LiCaBr3 (P2_1/m) by r2SCAN+rVV10 => mean Bader charge (Li) 0.90 e, mean Bader charge (Ca) 1.57 e, mean Bader charge (Br) -0.82 e